First-principles data

crystal; symmetry; functional; energy of mixing from BeCu2GeS4 and BeCu2GeSe4 in the I-42m structure [meV/atom]
BeCu2GeSe2S2; C2; HSE06; 4.285